Simulation summary

[r2SCAN+rVV10] hexagonal technetium(0001)/orthorhombic silver sulfate (001) interface: shortest nearest-neighbor distance across the interface = 2.14 angstrom, interface dipole = -0.666 eV
[r2SCAN+rVV10 with HSE06 band edges] bilayer with WSi2N4 on top of cadmium iodide: conduction-band offset (WSi2N4 minus CdI2) = 0.579 eV
[HSE06 with r2SCAN's spin-orbit shift] bilayer with ZrSSe on top of Mo0.25W0.75S2: computed band gap of Mo0.25W0.75S2 = 2.05 eV, computed band gap of ZrSSe = 1.38 eV
[r2SCAN+rVV10 with HSE06 band edges] bilayer with hafnium nitride chloride on top of tin diselenide: conduction-band offset (HfNCl minus SnSe2) = 0.962 eV